First-principles data

MoCu (P4/mmm) was studied in GGA-PBEsol, where its atomic volume equals 13.3 Å³/atom.
Within MACE-MPA-0 (machine-learned potential), ZrSiC2 (R3m) (remark: doubtful: the cell is unstable against strain in DFT) is found to have an elastic stiffness coefficient c11 of 110.5 GPa, an elastic stiffness coefficient c12 of 184.4 GPa, an elastic stiffness coefficient c13 of 93.25 GPa, an elastic stiffness coefficient c33 of 237.9 GPa and an elastic stiffness coefficient c44 of -4.27 GPa.
Within PET-MAD-S 1.6 (machine-learned potential), InBN2 (P-4m2) is found to have a bulk modulus K of 221 GPa.
Within optB86b-vdW, B2AlN3 (I-4m2) is found to have a calculated lowest direct band-gap energy E_dir of 3.640 eV.
GaBP2 (R3m) (+1% equibiaxial strain in (0001)) was studied in PBE+D3(BJ), where its bulk modulus K equals 101 GPa.
anduoite (ruthenium diarsenide) was studied in DFT-LDA, where its calculated lowest direct band-gap energy E_dir equals 0.737 eV.
magnesium germanium arsenide (MgGeAs2) (P3m1) was studied in PET-MAD-S 1.6 (machine-learned potential), where its E_f equals -0.24 eV/atom.
InAl3N2As2 (P-4m2) was studied in PET-OMAD-S (machine-learned potential), where its E_f equals -0.54 eV/atom.